Simulation summary

transition-state theory on r2SCAN+rVV10 run on Si(100)-2×1 fully covered by H–Si–Si–NH2 dimers with the same orientation along the row, tetrakis(dimethylamido)hafnium adsorbed on a full inhibitor layer of butanethiol (bound by BuSH + NH2* → C4H9S* + NH3; 3.4 per nm²), less one molecule per cell,, lateral cell area 1.18 nm², under 10 Pa of gas (remark: not checked against measurements; with estimated vibrations) finished: log10 of the equilibrium fractional coverage by the intact molecule at 250 °C, ignoring reactions = -7.9
transition-state theory on rev-vdW-DF2//r2SCAN+rVV10 run on bare (110) face of tungsten, tris(tert-butoxy)(hydroxy)silane adsorbed on a full inhibitor layer of butanethiol (bound by BuSH → C4H9S* + ½ H2; 6.1 per nm²), less one molecule per cell,, lateral cell area 1.48 nm², under 10 Pa of gas (remark: not checked against measurements; the reference layer relaxed to a lower form; with estimated vibrations) finished: log10 of the equilibrium fractional coverage by the intact molecule at 250 °C, ignoring reactions = -10.3
transition-state theory on rev-vdW-DF2//r2SCAN+rVV10 run on OH-terminated amorphous Al2O3 (7.2 OH nm⁻²), isopropoxodimethylaluminium adsorbed on a full inhibitor layer of (dimethylamino)trimethylsilane (bound by SiMe3(NMe2) + H* → SiC3H9* + C2H7N; 2.7 per nm²), lateral cell area 1.11 nm², under 10 Pa of gas (remark: not checked against measurements; one patch of a glass that a learned potential made; the slab has a lower form; with estimated vibrations) finished: log10 of the equilibrium fractional coverage by the intact molecule at 250 °C, ignoring reactions = -7.8
transition-state theory on optB88-vdW//r2SCAN+rVV10 run on bare Ru(0001), (tert-butylimido)tris(dimethylamido)tantalum adsorbed on a full inhibitor layer of butanethiol (bound by BuSH → C4H9S* + ½ H2; 5.7 per nm²), 1.57 nm² cell, gas at 10 Pa (remark: not checked against measurements; with estimated vibrations) finished: log10 of the equilibrium fractional coverage by the intact molecule at 250 °C, ignoring reactions = -7.4
transition-state theory on optB88-vdW//r2SCAN+rVV10 run on bare TiN(100), Mo(CO)6 adsorbed on a full inhibitor layer of 1,3-dimethylimidazol-2-ylidene (bound by IMe → C5H7N2* + ½ H2; 3.4 per nm²), 1.78 nm² cell, gas at 10 Pa (remark: not checked against measurements; its electronic state is in doubt; the adsorbed precursor is ionized, so this holds only at about one per cell; with estimated vibrations) finished: log10 of the equilibrium fractional coverage by the intact molecule at 250 °C, ignoring reactions = -3.6
transition-state theory on HSE06-D3(BJ)//r2SCAN+rVV10 run on OH-terminated amorphous HfO2 (6.7 OH nm⁻²), HfCl4 adsorbed on a full inhibitor layer of pivalic acid (bound by tBuCOOH + OH* → C5H9O2* + H2O; 3.3 per nm²), less one molecule per cell,, lateral cell area 1.19 nm², under 10 Pa of gas (remark: not checked against measurements; one patch of a glass that a learned potential made; with estimated vibrations) finished: log10 of the equilibrium fractional coverage by the intact molecule at 250 °C, ignoring reactions = 0.0
transition-state theory on optB88-vdW//r2SCAN+rVV10 run on bare (111) face of iridium, MoCl5 adsorbed on a full inhibitor layer of (dimethylamino)trimethylsilane (bound by SiMe3(NMe2) → SiC5H14N* + ½ H2; 1.9 per nm²), lateral cell area 1.59 nm², under 10 Pa of gas (remark: not checked against measurements; it binds more strongly between the inhibitors; the adsorbed precursor is ionized, so this holds only at about one per cell; with estimated vibrations) finished: log10 of the equilibrium fractional coverage by the intact molecule at 400 °C, ignoring reactions = -1.8
transition-state theory on r2SCAN+rVV10 run on Si0.5Ge0.5(100)-(2×1), with one Cl on each dimer atom, SiH3Cl adsorbed, 1.22 nm² cell, gas at 10 Pa (remark: not checked against measurements; one random arrangement of the alloy) finished: log10 of the equilibrium fractional coverage by the intact molecule at 250 °C, ignoring reactions = -9.4
transition-state theory on rev-vdW-DF2//r2SCAN+rVV10 run on bare (111) face of platinum, MoCl5 adsorbed on a full inhibitor layer of butanethiol (bound by BuSH → C4H9S* + ½ H2; 5.4 per nm²), lateral cell area 1.67 nm², under 10 Pa of gas (remark: not checked against measurements; each molecule is taken to wait as the bound ion; the adsorbed precursor is ionized, so this holds only at about one per cell; with estimated vibrations) finished: log10 of the equilibrium fractional coverage by the intact molecule at 400 °C, ignoring reactions = -5.5
transition-state theory on optB88-vdW//r2SCAN+rVV10 run on wurtzite CoO(0001) with 5.7 bridging OH per nm² (a model of cobalt's native oxide), carrying the product of RuCp2 → C10H9Ru* + H* (by C-H scission, and then H2O leaves to the gas, taking the surface's OH with it), H2 adsorbed, lateral cell area 1.40 nm², under 10 Pa of gas (remark: not checked against measurements; the precursor's own reaction is doubtful; this method nearly closes the oxide's gap) finished: log10 of the equilibrium fractional coverage by the intact molecule at 250 °C, ignoring reactions = -7.8
transition-state theory on optB88-vdW//r2SCAN+rVV10 run on amorphous Si3N4 with 4.3 NH2 and 4.3 NH per nm², bis(ethylcyclopentadienyl)ruthenium adsorbed on a full inhibitor layer of octylphosphonic acid (bound by OctPO3H2 + NH2* → PC8H18O3* + NH3; 4.3 per nm²), 1.16 nm² cell, gas at 10 Pa (remark: not checked against measurements; one patch of a glass that a learned potential made; the slab has a lower form; with estimated vibrations) finished: log10 of the equilibrium fractional coverage by the intact molecule at 250 °C, ignoring reactions = -7.3
transition-state theory on r2SCAN+rVV10 run on bare Cu(111), (cyclopentadienyl)tris(dimethylamido)hafnium adsorbed on a full inhibitor layer of isopropanol (bound by iPrOH → C3H7O* + ½ H2; 3.4 per nm²), 1.48 nm² cell, gas at 10 Pa (remark: not checked against measurements; with estimated vibrations) finished: log10 of the equilibrium fractional coverage by the intact molecule at 250 °C, ignoring reactions = -9.7